DFT results

wurtzite AlN with Zn on 8.33% of the cation sites and Si on 8.33% of the cation sites, (0001) film at -2% biaxial strain, one quasi-random Al40Zn4Si4N48 cell by DFT-PBEsol (remark: the same calculation in r2SCAN+rVV10 missed its lab check) → k_t² 3.5 %
gaseous RuI(CO)⁻, triplet, anion of: carbonyliodoruthenium by ωB97X-D3(BJ) → distance between the ruthenium and iodine atoms 2.695 angstrom, distance between the ruthenium and carbon atoms 1.808 angstrom, C–Ru–I interatomic angle 180 °
the aqueous equilibrium [Al(OH)2(H2O)3]⁺ ⇌ [Al(OH)3(H2O)2] + H⁺ by r²SCAN-D4/SMD//B3LYP-D4 with no outer waters and a literature proton hydration energy (remark: the same calculation in ωB97M-V/SMD missed its lab check; the method's mean absolute error on like measurements is 4.0 log units) → acidity constant pK_a at 25 °C 2.2
a-MoO₃ with 4.1 OH/nm² (Mo native oxide model), reaction Hf(MeCp)2Me(OMe) → Hf(MeCp)2(OMe)* + Me* (Hf(MeCp)2Me(OMe) = methoxo(methyl)bis(methylcyclopentadienyl)hafnium), simulation cell cross-section 1.46 nm² by optB88-vdW//r²SCAN+rVV10 (remark: not checked against measurements; one patch of a glass that a learned potential made) → reaction energy to the adsorbed products, relative to the separated reactants -2.22 eV
organosilicate glass (SiCOH) with 25% of its bridges as Si-CH₂-Si (Si₃₂C₁₆O₄₈H₃₂ model), one H2O molecule, most favorable site in one cell, center to nearest glass atom 2.26 Å before insertion, shortest contact after insertion 1.95 Å for H–O, no thermal motion by r²SCAN+rVV10 (remark: the glass is a bond-switching model) → guest harm. vib. freq. (7th highest, glass fixed) 200 cm^-1, guest harm. vib. freq. (8th highest, glass fixed) 130 cm^-1, guest harm. vib. freq. (9th highest, glass fixed) 70 cm^-1
α-quartz SiO₂, oxygen divacancy, charge +1, spin 1/2, about C1 symmetry, nucleus: Si with 3 O at 1.62 to 1.64 Å and 1 Si at 2.41 Å, 2.41 Å from the atom with the most spin by DD-PBE0 on HSE06 geometries (remark: this charge is never the stable one; the isotropic part lacks core polarization) → isotropic ²⁹Si hyperfine parameter A_iso -282 MHz, axial spin-dipolar term b of the ²⁹Si A-tensor (A∥ = a_iso + 2b) -13.9 MHz
ferroelectric NbLiO₃ (R3c), N in an interstitial position by DFT-r2SCAN (remark: this charge state isn't settled) → QTAIM charge of the N atom with the defect in the +5 charge state 0.91 e, QTAIM charge of the N atom with the defect in the +2 charge state 0.21 e, QTAIM charge of the N atom with the defect in the 0 charge state -0.46 e, QTAIM charge of the N atom with the defect in the -1 charge state -0.73 e, QTAIM charge of the N atom with the defect in the -3 charge state -1.52 e
4H-SiC(0001), with one OH on each top Si atom, reaction O-H* + MoOCl4 → O-MoOCl3* + HCl, 0.98 nm² cell, gas at 10 Pa by transition-state theory on optB88-vdW//r²SCAN+rVV10 (remark: r2SCAN+rVV10 missed its lab check on sticking probabilities; a higher saddle may lie on the way; an electron probably moves on adsorption; on the hexagonally stacked one of this polytype's two terraces) → Arrhenius E_a of the reaction from the adsorbed state at 250 °C 1.05 eV, log10(k/s⁻¹) from the adsorbed state at 250 °C 1.1
solid Sn(tBu)2(C5H4NSe)2 (C5H4NSe has SMILES [Se-]c1ccccn1), molecular crystal, space group C2, 1 formula unit per primitive cell by r²SCAN-D4//rev-vdW-DF2 (remark: the same calculation in rev-vdW-DF2 missed its lab check on differences between like compounds; melting and decomposition are ignored; this method overstates metal-organics' vapor pressures, on average over tenfold) → log₁₀(P_sat/Pa) at 25 °C -6.1, log₁₀(P_sat/Pa) at 175 °C 1.6, log₁₀(P_sat/Pa) at 225 °C 3.1, log₁₀(P_sat/Pa) at 275 °C 4.3, T_subl at p_sat = 1 Torr 465 K
amorphous In-Ga-Zn-O (In:Ga:Zn = 1:3:2), O atom (bonded to 1 In and 2 Ga at 1.84 to 2.24 Å), defect-free quenched configuration #5 by LAK on r²SCAN geometries (remark: such values missed their lab check; a learned potential made the glass) → ¹⁷O quadrupole coupling constant (C_Q) 4.31 MHz
amorphous In-Ga-Zn-O (In:Ga:Zn = 1:3:6), In atom (neighbours O at 2.04, 2.06, 2.07 and 2.10 Å; H at 2.30 Å; nearest metal Zn at 3.21 Å; 2.3 Å from the defect) at interstitial H (charge 0; as H on metal; nearest metals Zn at 1.7 Å, In at 2.3 Å, Zn at 2.5 Å, Ga at 2.6 Å and Ga at 3.2 Å) by LAK on r²SCAN geometries (remark: a learned potential made the glass; the structure isn't a minimum in HSE06; the isotropic part lacks core polarization; this form is never the stable one in HSE06) → ¹¹⁵In isotropic hyperfine coupling constant -179 MHz, A_min(¹¹⁵In) (hyperfine principal value of smallest magnitude) -174 MHz, ¹¹⁵In A-tensor principal value (middle by absolute value) -177 MHz, ¹¹⁵In A-tensor principal value (largest by absolute value) -186 MHz
bromellite (BeO), substitutional Cl impurity at the O site, +1 charge state, 1 × 10²⁰ defects per cm³, excluding scattering by free carriers, isotropic average by PBEsol (partly with r²SCAN force constants) + T-matrix and Boltzmann transport (remark: the same calculation in r2SCAN missed its lab check on dopants that give free carriers) → lattice thermal conductivity at 300 K with defect scattering from the mass difference only 251 W/mK